{"compound": "diffusion of the interstitial N along the (103)[010] symmetric tilt grain boundary in C11b WSi2", "method": "DFT (PBEsol)", "remark": "not checked against measurements", "defect segregation energy with respect to bulk WSi2 (negative = bound) [eV]": -1.37}